| Formula | Case | Theory | Remark | Shortest F–Si interatomic distance involving the solute [Å] | F solute charge from Bader analysis [e] | Voronoi cell volume of the F solute [Å^3] |
|---|---|---|---|---|---|---|
| Ir(111)/Si-terminated 3C-SiC(111) coincidence interface containing F | lowest-energy site, one solute atom per 0.77 nm², 4:3 surface unit cell match, twist angle 30°, SiC strain 1.9% and 1.9% | DFT (r2SCAN) | an idealized interface, with no sites tried inside the SiC | 1.63 | -0.90 | 15.3 |